Simulation summary

formula  case  theory  remark  result
otherwise H-covered Al0.5Ga0.5N(0001)  reaction NH2* + H* → NH3(g) (recombinative desorption) at two neighbouring top atoms (Ga-NH2 and Ga-H), H on three top atoms in four, 1.02 nm² cell  rev-vdW-DF2//r2SCAN+rVV10  not checked against measurements; one random arrangement of the alloy; the surface rearranged as it relaxed  ΔE for desorption of the volatile product 1.85 eV
Si(111), with one H on each top Si atom  etch step (*Si)SiI3 + I(g) → *Si• + SiI4(g) (I• breaking the last Si-Si back bond; once the site has reacted with 2 HI), 1.15 nm² cell  HSE06-D3(BJ)//r2SCAN+rVV10 with a ωB97M-V cluster correction  not checked against measurements; other bonds change too; the path was followed in a higher electronic state  desorption energy of the gaseous reaction product 0.66 eV
bare IrO2(110)  etch step *OH + *OH → *O + H2O(g) (H2O forming from OH and a neighbouring OH; once the site has reacted with 2 HBr), 1.20 nm² cell  rev-vdW-DF2//r2SCAN+rVV10  not checked against measurements; a better way to the gas may need less; a structure isn't fully relaxed; its electronic state is in doubt  desorption energy of the gaseous reaction product 1.87 eV
amorphous Si3N4 slab bearing 4.3 NH2 and 4.3 NH per square nanometer of surface  etch step (*N)3Si(NH2) + HF(g) + NH3(g) → (*N)2SiF(NH2) + *NH + NH3(g) (HF breaking the Si-N back bond, with NH3 as the proton's relay), reacting Si initially has N nearest neighbors at 1.73, 1.73, 1.79 and 1.79 Å and loses its bond to the one at 1.79 Å, 1.16 nm² cell  RPBE//r2SCAN+rVV10  not checked against measurements; a better way to the gas may need less; its edge-sharing tetrahedra may be unusually reactive; one patch of a glass that a learned potential made; one site of one small amorphous model; other bonds change too; the product has a lower form; the surface is metastable, as it has a lower form  energy required to desorb the volatile reaction product -0.06 eV
α-cristobalite SiO2 (101) slab, OCH3 coverage 4.9 nm⁻²  etch step (*O)3Si(OCH3) + HF(g) + NH3(g) → (*O)2SiF(OCH3) + *OH + NH3(g) (HF breaking the Si-O back bond, with NH3 as the proton's relay), periodic slab with a lateral area of 1.63 nm²  RPBE//r2SCAN+rVV10  not checked against measurements; a better way to the gas may need less  energy required to desorb the volatile reaction product 0.01 eV
Ge(111), with one H on each top Ge atom  etch step (*Ge)GeCl3 + Cl(g) → *Ge• + GeCl4(g) (Cl• breaking the last Ge-Ge back bond), 1.25 nm² cell  HSE06-D3(BJ)//r2SCAN+rVV10  not checked against measurements; its electronic state is in doubt  desorption energy of the gaseous reaction product 0.46 eV
bare cubic zinc-blende ZnS(110)  etch step *SH + *SH → *S + H2S(g) (H2S forming from SH and a neighbouring SH; once the site has reacted with 2 HF), lateral cell area of 1.22 nm²  r2SCAN+rVV10  not checked against measurements  desorption energy of the gaseous reaction product 0.75 eV
clean (010) face of beta-Ga2O3  etch step *Ga + *OH + HF(g) → *Ga-F + H2O(g) (HF turning OH into H2O; once the site has reacted with 1 HF), periodic slab with a lateral area of 1.37 nm²  HSE06-D3(BJ)//r2SCAN+rVV10  not checked against measurements; includes a rearrangement after desorption; the surface is metastable, as it has a lower form  energy required to desorb the volatile reaction product 1.67 eV
amorphous Al2O3 with 7.2 F per nm²  etch step *AlF + *O + HF(g) + HF(g) → *AlF-F + *O-H + HF(g) (HF splitting its H-F bond over AlF and O, with a second HF as the proton's relay), at a site with one Al that starts bonded to F at 1.78, O at 1.80, O at 1.88, O at 1.88 and O at 1.88 Å, 1.11 nm² cell  rev-vdW-DF2//r2SCAN+rVV10  not checked against measurements; a better way to the gas may need less; one patch of a glass that a learned potential made; one site of one small amorphous model; the surface is metastable, as it has a lower form  energy required to desorb the volatile reaction product 0.81 eV
a-Si2N2O slab carrying 1.7 NH2, 3.4 OH and 3.4 NH per nm² of surface  etch step (*O)2Si(OH)2 + H2O(g) + H2O(g) → (*O)Si(OH)3 + *OH + H2O(g) (H2O breaking the Si-O back bond, with a second H2O as the proton's relay; once the site has reacted with 1 H2O), reacting Si initially has O nearest neighbors at 1.61, 1.62, 1.64 and 1.65 Å and loses its bond to the one at 1.65 Å, 1.18 nm² cell  RPBE//r2SCAN+rVV10  not checked against measurements; a better way to the gas may need less; its edge-sharing tetrahedra may be unusually reactive; one patch of a glass that a learned potential made; one site of one small amorphous model; the reference surface relaxed to a lower form; the surface is metastable, as it has a lower form  energy required to desorb the volatile reaction product 0.07 eV
unpassivated Co(0001) surface  reaction F* + SiF3* → SiF4 (ligand's removal by a reducing agent's fragment; following SiF4 → SiF3* + F*; the grafted Si is bonded to one Co of the surface), 0.84 nm² slab cell  rev-vdW-DF2//r2SCAN+rVV10  not checked against measurements; includes a rearrangement after desorption  energy cost of desorbing the gaseous product from the surface -0.59 eV
NH2- and H-covered AlN(10-10), each outermost Al bearing one NH2 and each outermost N one H  reaction N-H* + AlHMe2 → N-AlMe2* + H2 (first ligand exchange), 0.93 nm² slab cell  HSE06-D3(BJ)//r2SCAN+rVV10  not checked against measurements; includes a rearrangement after desorption  energy cost of desorbing the gaseous product from the surface -1.12 eV
Cl-terminated Si0.5Ge0.5(100)-(2×1) with one Cl per dimer atom  etch step (*Si)SiCl3 + *Ge-Cl → *Si-*Ge + SiCl4(g), where the two that stay were already bonded before the step (SiCl4 leaving, with a neighbour's Cl; once the site has reacted with 2 Cl2), reactant geometry at the Si center: r(Si-Cl) = 2.05, 2.05, 2.06 Å, r(Si-Si) = 2.46 Å, the 2.46 Å bond dissociates, in-plane cell area 1.22 nm²  HSE06-D3(BJ)//r2SCAN+rVV10  r2SCAN+rVV10 missed its lab check on desorption; includes a rearrangement after desorption; includes the strain of a crowded layer; may include the relief of strain in an etched pit; one random arrangement of the alloy  energy required to desorb the volatile reaction product -0.09 eV
Ta(110) with 3.3×10¹⁴ F/cm² on its terrace  etch step *TaF3 + *F → TaF4(g) (the Ta is an adatom, and takes F from the terrace), lateral cell area of 1.23 nm²  rev-vdW-DF2//r2SCAN+rVV10  not checked against measurements; the open-shell product is less sure  desorption energy of the gaseous reaction product 3.20 eV; desorption energy of the gas-phase product from its most stable adsorbed configuration found 3.43 eV
amorphous InGaZnO4 with 6.9 OH per nm²  etch step *Zn + *OH + HF(g) → *Zn-F + H2O(g) (HF turning OH into H2O, with its F going to Zn), 1.16 nm² cell  rev-vdW-DF2//r2SCAN+rVV10  not checked against measurements; a better way to the gas may need less; one patch of a glass that a learned potential made; the surface is metastable, as it has a lower form  desorption energy of the gaseous reaction product 1.38 eV
fluorinated monoclinic HfO2(-111), with 18.3 F per nm²  ligand transfer F* + Htfac → tfac* + HF (tfac = trifluoroacetylacetonate), which hands tfac to a top Hf atom (originally bonded to 5 F and 3 O), 1.31 nm² cell  RPBE//r2SCAN+rVV10  not checked against measurements; includes a rearrangement after desorption; the starting site has a lower form; the surface is metastable, as it has a lower form  desorption energy of the gaseous reaction product -1.39 eV
bare GaSb(110)  etch step *Ga + *SbH2 + HCl(g) → *Ga-Cl + SbH3(g) (HCl turning SbH2 into SbH3; once the site has reacted with 2 HCl), 1.58 nm² cell  RPBE//r2SCAN+rVV10  not checked against measurements; a better way to the gas may need less  energy required to desorb the volatile reaction product -0.29 eV